Simulation summary

According to strained cells' levels (r²SCAN, without spin-orbit coupling), Au3TaTe4 (space group P-43m) (temperature: 300, bands: hse06, carriers: electrons, doping: 19) has an electrons' deformation potential of 2.1 eV.
According to crystal optics for second-harmonic generation (r²SCAN+rVV10's bands, shifted to HSE06's gap), CsSrBiCl6 (space group P312) has a shortest phase-matched harmonic of 394 nm, a birefringence at 1550 nm of 0.064 and a walk-off of the best phase-matched direction at 1550 nm of 2.0 degrees.
At the DFT-r2SCAN level, Ac2HfO5 (space group Pnma) shows a calculated band gap of 4.35 eV.
According to DD-RSH-CAM, K2MgH4 (space group I4/mmm) has a calculated band gap of 6.15 eV.
At the optB86b-vdW level, ordered Cd0.5Zn0.5Se (space group R3m) shows a volume of 25.9 Å³ per atom.
At the DFT-r2SCAN level, Na5LuMo4O16 (space group I41/a) shows a formation energy of -2.41 eV per atom.
At the DFT-PBEsol level, PtAsS (space group P213) shows a density of 9.59 g/cm³ and a states at Fermi level of 0.55 per eV per atom.
At the DFT-HSE06 level, antimony pentachloride (space group P63/mmc) shows a calculated least direct gap of 2.91 eV.
At the PBE+D3 level, TiAs2S2 (space group R-3m) shows a density of 4.51 g/cm³ and a states at Fermi level of 0.32 per eV per atom.
According to r²SCAN+rVV10, TlPbPS4 (space group Pnma) has a calculated least direct gap of 2.42 eV.
According to a thermal average over PBEsol's bands (fitted to HSE06's), NaLi2H3 (space group Cmc21) (carriers: holes) has a holes' conductivity mass on HSE06's bands of 1.885 mₑ.
According to DFT-r2SCAN, LaPt2B (space group P6222) (no spin) has a formation energy of -1.01 eV per atom.